First-principles data

Formula  Symmetry  System  Theory  Remark  Result
HfZr<sub>3</sub>CN<sub>3</sub>  P4mm  neutral Zr antisite on the Hf site, 32-atom cell, from the pure elements  PBEsol  -  defect formation energy -0.1 eV
SrCuGa<sub>2</sub>Al  I-4m2  (100) face, 10.5 Å film  PBEsol  -  DOS within ~0.2 eV of E<sub>F</sub> 0.496 states/eV per atom
L12-ordered CoPt<sub>3</sub>  -  Hf-on-Co substitution, 1 in 8  HSEsol  -  DOS within ~0.4 eV of E<sub>F</sub> 0.531 states/eV per atom; spin polarisation in the vicinity of the Fermi level 0.89 %; total magnetization of the cell 22.95 Bohr magnetons; largest local magnetic moment (spin contribution) 2.495 Bohr magnetons
YSc<sub>5</sub>N<sub>6</sub>  P4/mmm  neutral Sc vacancy (site 2 of 3), 48-atom cell, from the pure elements  AM05  doubtful: it includes the strain energy of another functional's geometry  defect formation energy 9.4 eV
Ba<sub>5</sub>Pd<sub>2</sub>Sn  Fmmm  neutral H interstitial defect, 32-atom cell, from the pure elements  r2SCAN  doubtful  defect formation energy -1.1 eV
TiTa<sub>2</sub>Ru<sub>6</sub>Al<sub>3</sub>  P-3m1  W-on-Ta substitution, 12.5% W  PBEsol  -  DOS within ~0.4 eV of E<sub>F</sub> 0.438 states/eV per atom
BaCu<sub>2</sub>P<sub>2</sub>  Cmme  -  PBEsol  doubtful: it relaxed to a cell whose proportions differ from the given one's by over 8%  DOS within ~0.4 eV of E<sub>F</sub> 0.345 states/eV per atom
Sr<sub>5</sub>Ga<sub>2</sub>  C2/c  (001) face, 4.0 Å film  r2SCAN+SOC  doubtful: it includes the strain energy of another functional's geometry  surface energy per unit area 0.5 J/m²
Co5Pt2  C2/m  (001) surface, 11.4 Å film  HSEsol  -  magnetic moment per atom 1.6 μB per atom
BaAg<sub>2</sub>Al<sub>2</sub>  I4/mmm  (100) face, 8.9 Å film  PBEsol  -  theoretical band gap 0.0 eV
Ti<sub>2</sub>Ni  I4/mcm  (101) face, 13.2 Å film  r2SCAN  -  surface energy per unit area 2.1 J/m²
Ge<sub>2</sub>Si<sub>13</sub>C  Cm  neutral Si vacancy (site 6 of 13), 32-atom cell, from the pure elements  PBEsol  -  defect formation energy 3.1 eV
Ag<sub>2</sub>CuInS<sub>4</sub>  I-4  (100) face, 5.6 Å film  LDA  -  ionisation energy 5.6 eV
Rb<sub>2</sub>AsP<sub>2</sub>  Fmmm  neutral P antisite on the As site, 50-atom cell, from the pure elements  LDA  doubtful: it includes the strain energy of another functional's geometry  defect formation energy -0.1 eV
Nb<sub>2</sub>Rh<sub>3</sub>Ni<sub>3</sub>  Pmmm  neutral O interstitial defect, 32-atom cell, from the pure elements  HSE06  doubtful: it includes the strain energy of another functional's geometry  defect formation energy 3.1 eV
CrBr<sub>2</sub> (chromium(II) bromide)  P4<sub>2</sub>/mnm  (001) face, 9.4 Å film  vdW-DF-cx  -  magnetic moment per atom 1.3 μB per atom
Sn<sub>2</sub>Ge<sub>3</sub>Se<sub>4</sub>Te  Cm  (010) face, 4.1 Å film  HSE06  -  theoretical band gap 1.5 eV
CdSb<sub>2</sub>  P-3m1  -  OFR2  -  DOS within ~0.2 eV of E<sub>F</sub> 0.423 states/eV per atom
MgLa2MoO6  C2/m  -  r2SCAN  -  unit-cell parameter a 9.727 Å; b lattice parameter 5.545 Å; cell parameter along the c axis 5.736 Å
SrCuAs  -  (11-20) film, about 8 Å thick (on the ordered crystal's own axes), with Sb for the outermost As  PBEsol  -  work function φ 3.4 eV
Mg<sub>2</sub>Y<sub>3</sub>Au<sub>3</sub>Zn  Amm2  (010) face, 13.0 Å film  BEEF-vdW  -  work function φ 3.5 eV
Mn<sub>5</sub>Fe  P-6m2  -  PBEsol  -  ρ<sub>calc</sub> 8.877 g/cm3; average distance from each atom to its closest neighbor 2.273 Å; unit-cell parameter a 3.840 Å; cell parameter along the c axis 4.842 Å; average distance from Fe to its 11 nearest neighbors 2.418 Å; average distance from Mn to its 11 nearest neighbors 2.456 Å
Sc<sub>2</sub>Cu<sub>4</sub>Al<sub>5</sub>Ga  Cmmm  -  PBEsol  -  DOS within ~0.4 eV of E<sub>F</sub> 0.307 states/eV per atom; Voigt–Reuss–Hill shear modulus 75.28 GPa; Young's modulus (Voigt–Reuss–Hill average) 183.8 GPa; largest normal-mode wavenumber at the simulation cell's Brillouin-zone center 524.3 cm-1; energy relative to the composition-weighted average of ScCu<sub>2</sub>Al<sub>3</sub> and ScCu<sub>2</sub>Ga<sub>3</sub> in their P6/mmm forms -6.904 meV/atom; Poisson's ratio (Hill) 0.221
BaSr<sub>2</sub>CaZr<sub>2</sub>Ti<sub>2</sub>O<sub>12</sub>  R3m  -  rigid-ion Morse (force field)  doubtful: the cell and its end members may not have kept one structure  energy relative to the composition-weighted average of BaSr<sub>3</sub>Zr<sub>2</sub>Ti<sub>2</sub>O<sub>12</sub> and BaCa<sub>3</sub>Zr<sub>2</sub>Ti<sub>2</sub>O<sub>12</sub> in their R3m forms 4.791 meV/atom
FeIr6Pt  P4/mmm  Ru substituting for Ir (next to 2 Fe, 8 Ir and 2 Pt), 1 in 24  PBEsol  doubtful  DOS within ~0.4 eV of E<sub>F</sub> 1.092 states/eV per atom; spin polarisation in the vicinity of the Fermi level 0.14 %; total magnetization of the cell 0.147 Bohr magnetons; largest local magnetic moment (spin contribution) 2.089 Bohr magnetons
Hf<sub>2</sub>ZrIrAu<sub>2</sub>Al<sub>3</sub>  Amm2  (010) face, 17.5 Å film  TM  doubtful: it includes the strain energy of another functional's geometry  surface energy per unit area 2.2 J/m²
Ca<sub>2</sub>PF  Pmmn  -  HSE12s  -  theoretical band gap 1.9 eV
AuAg3  Cmcm  (110) surface, 9.9 Å film  HSE06  -  work function φ 4.2 eV
post-perovskite magnesium metagermanate  Cmcm  Si-on-O substitution (4-fold site), 1 in 30  LDA  -  theoretical energy gap between occupied and unoccupied states 0.888 eV
Ca<sub>5</sub>YAg<sub>3</sub>  Amm2  -  HSE06  doubtful: it includes the strain energy of another functional's geometry  ΔE<sub>f</sub> -0.2 eV atom⁻¹
RhSbSe  P2<sub>1</sub>3  Ge-on-Sb substitution, 1 in 16  TPSS  doubtful: it includes the strain energy of another functional's geometry  substitutional energy 0.8 eV
Cs<sub>4</sub>Au<sub>3</sub>Ag  Pmm2  neutral Cs vacancy (next to 7 Au), 32-atom cell  r2SCAN  doubtful  total magnetization of the cell 0.265 Bohr magnetons; largest local magnetic moment (spin contribution) 0.015 Bohr magnetons